Computed values

| formula | system | method | remark | result |
|---|---|---|---|---|
| 4H-silicon carbide | gadolinium incorporated on the carbon sublattice (Gd_C), substitutional site 2a, coordination number 4 with Si ligands, mean bond length at the site 1.89 Å | r2SCAN | - | nearest-neighbour distance d_NN of Gd (neighbour: Si), charge +2 2.38 Å; Gd displacement from the ideal lattice site, charge state +2 0.98 Å; nearest-neighbour distance d_NN of Gd (neighbour: Si), charge +1 2.37 Å; Gd displacement from the ideal lattice site, charge state +1 0.95 Å; nearest-neighbour distance d_NN of Gd (neighbour: C), charge 0 2.44 Å; Gd displacement from the ideal lattice site, charge state 0 0.94 Å |
| CH2CHC(ads) on Ni(111) | - | RPBE//rev-vdW-DF2 | the same calculation in rev-vdW-DF2 missed its lab check | E_f (vs. CH4(g), H2(g)) 4.27 eV |
| antipolar orthorhombic ZrO2 (space group Pbca) in which lanthanum and silicon substitute for 6.25% and 3.12% of the cations, respectively, and 1.56% of the oxygen sites are left empty to compensate | cell and ions relaxed to zero stress, single Zr29La2SiO63 SQS cell | PBEsol | not checked against measurements | shortest lattice parameter of the pseudocubic cell 5.067 Å; intermediate axis length of the pseudocubic unit cell 5.118 Å; longest pseudocubic lattice constant 5.258 Å |
| β-silicon nitride | carbon incorporated on the silicon sublattice adjacent to a nitrogen monovacancy (C_Si–V_N), charge -2, spin 1/2, on the N site with 3 Si at a mean 1.74 Å, about C1 symmetry, nucleus: Si with 4 N at 1.72 to 1.77 Å, 3.05 Å from the atom with the most spin | HSE06 | the isotropic part lacks core polarization | ²⁹Si isotropic hyperfine coupling constant -24.3 MHz; A_dip(²⁹Si) (A∥ = A_iso + 2A_dip) -2.62 MHz |